| crystal | symmetry | method | result |
|---|---|---|---|
| Cs3Te22 | I4/m | r2SCAN+rVV10 | nearest neighbours (Te–Te) 2.79 Å; nearest neighbours (Cs–Te) 3.86 Å |
| CuC3N7H4 | P-1, triclinic | r2SCAN+rVV10 | nearest neighbours (C–H) 1.08 Å; nearest neighbours (N–N) 1.14 Å; nearest neighbours (C–N) 1.33 Å; nearest neighbours (Cu–N) 1.96 Å |
| Na3PO3S | R3c, rhombohedral | r2SCAN meta-GGA | nearest neighbours (P–O) 1.54 Å; nearest neighbours (P–S) 2.09 Å; nearest neighbours (Na–O) 2.35 Å |
| Pu2TlCsCl8 | P2/m, monoclinic | r2SCAN+U | nearest neighbours (Pu–Cl) 2.67 Å; nearest neighbours (Tl–Cl) 3.18 Å; nearest neighbours (Cs–Cl) 3.36 Å |
| Pa2CrCdO8 | I-4, tetragonal | r2SCAN meta-GGA | nearest neighbours (Cr–O) 1.80 Å; nearest neighbours (Pa–O) 2.16 Å; nearest neighbours (Cd–O) 2.20 Å |
| Zn7La2Ge | P-4m2, tetragonal | r2SCAN meta-GGA | nearest neighbours (Zn–Zn) 2.47 Å; nearest neighbours (Zn–Ge) 2.57 Å; nearest neighbours (La–Zn) 3.28 Å |
| MnCu4S5 | I-4, tetragonal | r2SCAN meta-GGA | nearest neighbours (Cu–S) 2.23 Å; nearest neighbours (Mn–S) 2.28 Å |
| Na3MnSiO4(BO3) | P21/m | r2SCAN+U | nearest neighbours (B–O) 1.32 Å; nearest neighbours (Si–O) 1.61 Å; nearest neighbours (Mn–O) 1.89 Å; nearest neighbours (Na–O) 2.24 Å |
| PdNiY2O6 | P21/c, monoclinic | r2SCAN+U | nearest neighbours (Pd–O) 2.00 Å; nearest neighbours (Ni–O) 2.02 Å; nearest neighbours (Y–O) 2.23 Å |
| CuAs | P63/mmc, hexagonal | r2SCAN meta-GGA | nearest neighbours (Cu–Cu) 2.48 Å; nearest neighbours (Cu–As) 2.54 Å |
| C26H24N2O10S2Zn | P-1, triclinic | r2SCAN+rVV10 | nearest neighbours (H–O) 1.06 Å; nearest neighbours (H–C) 1.08 Å; nearest neighbours (C–O) 1.22 Å; nearest neighbours (N–C) 1.33 Å; nearest neighbours (C–C) 1.37 Å; nearest neighbours (O–S) 1.52 Å |
| Cu3AgRb4F12 | I4/mmm, tetragonal | r2SCAN+U | nearest neighbours (Cu–F) 1.87 Å; nearest neighbours (Ag–F) 2.05 Å; nearest neighbours (Rb–F) 2.95 Å |